Computed values

Within DFT (LDA), CO2 in Pnma (at 1 GPa) is found to have a min. optical phonon freq. at Γ (imag. as negative) of 89.55 cm-1.